rMS-RPBEl predicts that MoP (space group Pnma) (remark: doubtful: the average over energy may be far from the value at the Fermi level itself, and can even change the other way) has a density of states N(E) averaged over approximately E_F ± 0.4 eV of 0.542 states/eV per atom.